At the PET-OMAD-S (machine-learned potential) level, Au3TaTe4 in P-43m, cubic shows a volume of 31 Å³/atom.

According to r²SCAN, Cu2AgZn in P4/mmm, tetragonal has a volume of 13 Å³/atom.

At the r²SCAN+D3(BJ) level, TaReS3Te in P3m1, trigonal (remark: doubtful) shows a volume of 21 Å³/atom.

According to OFR2, InGa3N4 in P-4m2, tetragonal has a volume of 12 Å³/atom.